First-principles data

DD-r2SCAN gives P on Ga's site in zinc-blende GaP [F-43m] (net spin 1 μB at charge +1 and 0 μB at charge 0) (remark: from an extrapolated curve; such values missed their lab check) a relaxation energy (charge +1, from the geometry of charge 0) of 1.40 eV.
HISS predicts that Cd on Si's site in diamond cubic Si [Fd-3m] (net spin 1 μB at charge -1 and 0 μB at charge -2) (remark: such values missed their lab check) has a relaxation energy (charge -1, from the geometry of charge -2) of 0.16 eV, a Huang Rhys factor (charge -1, from the geometry of charge -2) of 6.9, an effective phonon energy (charge -1, along the -1/-2 configuration coordinate) of 23 meV, a relaxation energy (charge -2, from the geometry of charge -1) of 0.17 eV, a Huang Rhys factor (charge -2, from the geometry of charge -1) of 6.7 and an effective phonon energy (charge -2, along the -1/-2 configuration coordinate) of 26 meV.
r2SCAN meta-GGA gives Mg on Si's site next to Si on N's site in β-Si3N4 [P63/m] (on the N site with 3 Si neighbours at a mean 1.74 Å, net spin 1 μB at charge -2 and 0 μB at charge -3) (remark: the pair isn't bound at some charges; such values missed their lab check) a relaxation energy (charge -2, from the geometry of charge -3) of 1.10 eV, a Huang Rhys factor (charge -2, from the geometry of charge -3) of 27, an effective phonon energy (charge -2, along the -2/-3 configuration coordinate) of 36 meV, a relaxation energy (charge -3, from the geometry of charge -2) of 1.09 eV, a Huang Rhys factor (charge -3, from the geometry of charge -2) of 23 and an effective phonon energy (charge -3, along the -2/-3 configuration coordinate) of 42 meV.
r2SCAN meta-GGA gives the calcium–vacancy complex (Ca$_\text{Ga}$–V$_\text{Ga}$) in GaN (gallium nitride) (total spin moment of 2 μB in the +2 charge state and 1 μB in the +1 charge state) (remark: the same atoms are lower as another defect; one charge would lose its carrier to a band; from an extrapolated curve; such values missed their lab check) a relaxation energy (charge +2, from the geometry of charge +1) of 0.40 eV and a Huang Rhys factor (charge +2, from the geometry of charge +1) of 11.
HISS gives gallium-site vanadium in β-gallium oxide (at the Ga site with 6 O neighbors (average distance 2.00 Å), spin moment 0 μB in the +2 charge state and 1 μB in the +1 charge state, with the +2 charge state in a metastable structure) (remark: such values missed their lab check) a relaxation energy (charge +2, from the geometry of charge +1) of 1.25 eV, a Huang Rhys factor (charge +2, from the geometry of charge +1) of 34, an effective phonon energy (charge +2, along the +2/+1 configuration coordinate) of 32 meV, a relaxation energy (charge +1, from the geometry of charge +2) of 1.45 eV, a Huang Rhys factor (charge +1, from the geometry of charge +2) of 41 and an effective phonon energy (charge +1, along the +2/+1 configuration coordinate) of 31 meV.
DD-r2SCAN gives oxygen-site phosphorus in rutile tin dioxide (total spin moment of 1 μB in the +4 charge state and 0 μB in the +3 charge state) (remark: it has rearranged away from the named sites; one charge is never the lowest (negative U); the same atoms are lower as another defect; an unsure charge correction; such values missed their lab check) a relaxation energy (charge +4, from the geometry of charge +3) of 0.73 eV, a Huang Rhys factor (charge +4, from the geometry of charge +3) of 17, an effective phonon energy (charge +4, along the +4/+3 configuration coordinate) of 33 meV, an effective phonon energy (charge +3, along the +4/+3 configuration coordinate) of 29 meV and an emission width at 0 K (hole capture at charge +3) of 0.46 eV.
r2SCAN meta-GGA predicts that aluminum-site vanadium in AlN (aluminum nitride) (total spin moment of 1 μB in the +1 charge state and 2 μB in the 0 charge state) (remark: such values missed their lab check) has a relaxation energy (charge +1, from the geometry of charge 0) of 0.75 eV, a Huang Rhys factor (charge +1, from the geometry of charge 0) of 8.3, an effective phonon energy (charge +1, along the +1/0 configuration coordinate) of 84 meV, a relaxation energy (charge 0, from the geometry of charge +1) of 0.76 eV, a Huang Rhys factor (charge 0, from the geometry of charge +1) of 8.7 and an effective phonon energy (charge 0, along the +1/0 configuration coordinate) of 80 meV.
HISS gives oxygen-site tellurium in alpha-alumina (total spin moment of 0 μB in the 0 charge state and 1 μB in the -1 charge state) (remark: one charge is never the lowest (negative U); from an extrapolated curve; such values missed their lab check) a relaxation energy (charge -1, from the geometry of charge 0) of 3.52 eV.
r2SCAN meta-GGA predicts that lanthanum-site titanium in hexagonal lanthanum oxide (total magnetic moment 1 μB for q = 0 and 0 μB for q = -1, metastable configuration at q = 0) (remark: the spin is unsure; from an extrapolated curve; such values missed their lab check) has a relaxation energy (charge -1, from the geometry of charge 0) of 1.07 eV.
HSE06 hybrid DFT gives zirconium-site cadmium in monoclinic zirconia [P2$_{1}$/c, monoclinic] (total spin moment of 2 μB in the +2 charge state and 1 μB in the +1 charge state) (remark: the same atoms are lower as another defect; from an extrapolated curve; such values missed their lab check) a relaxation energy (charge +2, from the geometry of charge +1) of 1.08 eV and a Huang Rhys factor (charge +2, from the geometry of charge +1) of 30.
HSE06 hybrid DFT gives cadmium-site rhenium in CdTe (cadmium telluride) (total magnetic moment 4 μB for q = +1 and 5 μB for q = 0, metastable configuration at q = +1) (remark: such values missed their lab check) a relaxation energy (charge +1, from the geometry of charge 0) of 0.31 eV, a Huang Rhys factor (charge +1, from the geometry of charge 0) of 40, an effective phonon energy (charge +1, along the +1/0 configuration coordinate) of 7 meV, a relaxation energy (charge 0, from the geometry of charge +1) of 0.34 eV, a Huang Rhys factor (charge 0, from the geometry of charge +1) of 43 and an effective phonon energy (charge 0, along the +1/0 configuration coordinate) of 7 meV.
HISS gives Ag on Si's site in 3C-SiC [F-43m] (net spin 2 μB at charge +1 and 3 μB at charge 0) (remark: such values missed their lab check) a relaxation energy (charge +1, from the geometry of charge 0) of 0.22 eV, a Huang Rhys factor (charge +1, from the geometry of charge 0) of 3.3, an effective phonon energy (charge +1, along the +1/0 configuration coordinate) of 53 meV, a relaxation energy (charge 0, from the geometry of charge +1) of 0.23 eV, a Huang Rhys factor (charge 0, from the geometry of charge +1) of 3.4 and an effective phonon energy (charge 0, along the +1/0 configuration coordinate) of 55 meV.
HISS gives the titanium–hydrogen complex (Ti$_\text{Hf}$–H$_\text{i}$) in baddeleyite-type hafnium oxide (total magnetic moment 0 μB for q = -1 and 1 μB for q = -2, metastable configuration at q = -1) (remark: one charge is never the lowest (negative U); the pair isn't bound at some charges; such values missed their lab check) a relaxation energy (charge -1, from the geometry of charge -2) of 1.14 eV, a Huang Rhys factor (charge -1, from the geometry of charge -2) of 20, an effective phonon energy (charge -1, along the -1/-2 configuration coordinate) of 51 meV, a relaxation energy (charge -2, from the geometry of charge -1) of 1.20 eV, a Huang Rhys factor (charge -2, from the geometry of charge -1) of 22 and an effective phonon energy (charge -2, along the -1/-2 configuration coordinate) of 48 meV.
HISS gives the fluorine–lithium complex (F$_\text{O}$–Li$_\text{Zn}$) in InGaZnO$_{4}$ (IGZO) [P2/m, monoclinic] (ordered cation arrangement, O site bonded to 3 In and 1 Zn at 2.12 Å on average, net magnetization 2 μB (q = +2), 1 μB (q = +1)) (remark: from an extrapolated curve; such values missed their lab check) a relaxation energy (charge +2, from the geometry of charge +1) of 1.19 eV and a Huang Rhys factor (charge +2, from the geometry of charge +1) of 34.
r2SCAN meta-GGA gives gallium-site copper in GaAs (gallium arsenide) (total spin moment of 2 μB in the 0 charge state and 1 μB in the -1 charge state) (remark: depends on the cell's size; such values missed their lab check) a relaxation energy (charge 0, from the geometry of charge -1) of 0.05 eV, a Huang Rhys factor (charge 0, from the geometry of charge -1) of 3.2, an effective phonon energy (charge 0, along the 0/-1 configuration coordinate) of 12 meV, a relaxation energy (charge -1, from the geometry of charge 0) of 0.06 eV, a Huang Rhys factor (charge -1, from the geometry of charge 0) of 3.4 and an effective phonon energy (charge -1, along the 0/-1 configuration coordinate) of 13 meV.
HSE06 hybrid DFT gives an oxygen monovacancy in rutile titanium dioxide [P4$_{2}$/mnm, tetragonal] (total spin moment of 0 μB in the +2 charge state and 1 μB in the +1 charge state) (remark: depends on the cell's size; from an extrapolated curve; such values missed their lab check) a relaxation energy (charge +1, from the geometry of charge +2) of 0.85 eV and a Huang Rhys factor (charge +1, from the geometry of charge +2) of 18.
r2SCAN meta-GGA gives a magnesium monovacancy in MgO (magnesium oxide) (total spin moment of 4 μB in the +2 charge state and 3 μB in the +1 charge state) (remark: the spin is unsure; one charge would lose its carrier to a band; depends on the cell's size; such values missed their lab check) a relaxation energy (charge +2, from the geometry of charge +1) of 0.43 eV, a Huang Rhys factor (charge +2, from the geometry of charge +1) of 5.0, an effective phonon energy (charge +2, along the +2/+1 configuration coordinate) of 39 meV, a relaxation energy (charge +1, from the geometry of charge +2) of 0.43 eV, a Huang Rhys factor (charge +1, from the geometry of charge +2) of 5.0 and an effective phonon energy (charge +1, along the +2/+1 configuration coordinate) of 46 meV.
r2SCAN with HSE06 band edges predicts that gallium-site rhodium in AlGa$_{7}$As$_{8}$ [F$\bar{4}$3m, cubic] (ordered alloy, Wyckoff position 4a, coordinated by 4 As at an average distance of 2.46 Å) (remark: unreliable, as a larger cell changes the relaxation energy greatly) has a relaxation energy (hole capture at charge -1) of 0.10 eV and a mean phonon energy (hole capture at charge -1) of 24 meV.
HSE06 hybrid DFT predicts that P on Ge's site next to P on Ge's site in diamond-cubic Ge [Fd-3m] (net spin 0 μB at charge +2 and 1 μB at charge +1) (remark: the pair isn't bound at some charges; from an extrapolated curve; such values missed their lab check) has a relaxation energy (charge +1, from the geometry of charge +2) of 0.32 eV and a Huang Rhys factor (charge +1, from the geometry of charge +2) of 21.
HISS gives hafnium-site antimony in HfZrO$_{4}$ (HZO) [Pc, monoclinic] (total magnetic moment 0 μB for q = -3 and 1 μB for q = -4, metastable configuration at q = -4) (remark: one charge is never the lowest (negative U); the same atoms are lower as another defect; such values missed their lab check) a relaxation energy (charge -3, from the geometry of charge -4) of 1.68 eV, a Huang Rhys factor (charge -3, from the geometry of charge -4) of 53, an effective phonon energy (charge -3, along the -3/-4 configuration coordinate) of 28 meV and an effective phonon energy (charge -4, along the -3/-4 configuration coordinate) of 26 meV.
HSE06 hybrid DFT predicts that Cu on Ge's site in rutile GeO2 [P42/mnm] (net spin 3 μB at charge 0 and 2 μB at charge -1) (remark: from an extrapolated curve; such values missed their lab check) has a relaxation energy (charge 0, from the geometry of charge -1) of 0.93 eV and a Huang Rhys factor (charge 0, from the geometry of charge -1) of 20.
r2SCAN meta-GGA gives zinc-site technetium in ZnO (zinc oxide) (total spin moment of 2 μB in the +3 charge state and 1 μB in the +2 charge state) (remark: the spin is unsure; from an extrapolated curve; such values missed their lab check) a relaxation energy (charge +2, from the geometry of charge +3) of 0.69 eV and a Huang Rhys factor (charge +2, from the geometry of charge +3) of 18.
HSE06 hybrid DFT gives the sulfur–hydrogen complex (S$_\text{O}$–H$_\text{i}$) in alpha-quartz silica [P3$_{2}$21, trigonal] (total magnetic moment 0 μB for q = +1 and 1 μB for q = 0, metastable configuration at q = 0) (remark: one charge is never the lowest (negative U); from an extrapolated curve; such values missed their lab check) a relaxation energy (charge 0, from the geometry of charge +1) of 2.29 eV.
r2SCAN meta-GGA predicts that boron-site chromium in zinc-blende boron nitride (total spin moment of 4 μB in the -1 charge state and 5 μB in the -2 charge state) (remark: such values missed their lab check) has a relaxation energy (charge -1, from the geometry of charge -2) of 0.39 eV, a Huang Rhys factor (charge -1, from the geometry of charge -2) of 3.3, an effective phonon energy (charge -1, along the -1/-2 configuration coordinate) of 101 meV, a relaxation energy (charge -2, from the geometry of charge -1) of 0.37 eV, a Huang Rhys factor (charge -2, from the geometry of charge -1) of 3.2 and an effective phonon energy (charge -2, along the -1/-2 configuration coordinate) of 98 meV.